{"formula": "Sc4RuZnGa2", "sg": "R-3m", "case": "(10-10)-oriented surface, film thickness 5.3 Å", "xc": "HSE06 hybrid DFT", "remark": "doubtful: it includes the strain energy of another functional's geometry", "surface energy σ [J/m2]": 1.63}
{"formula": "ScNiCu", "sg": "Cmcm", "xc": "r2SCAN meta-GGA", "density of states within about 0.2 eV of the Fermi energy [states/eV per atom]": 0.663}
{"formula": "AgLiCdSiSe2S2", "sg": "P1", "xc": "r2SCAN meta-GGA", "strong-absorption edge at α = 10 × 10⁴ cm⁻¹ [eV]": 3.170, "reflectivity R(λ = 589 nm) [%]": 20.46, "589 nm refractive index": 2.651, "589 nm extinction coefficient": 0.032, "193 nm refractive index": 2.225, "193 nm extinction coefficient": 1.345}
{"formula": "CrTeBr", "sg": "P-1", "xc": "rVV10", "density ρ [g/cm^3]": 5.331, "mean nearest-neighbour distance [angstrom]": 2.673, "avg. distance from Cr to its 6 NNs [angstrom]": 2.689}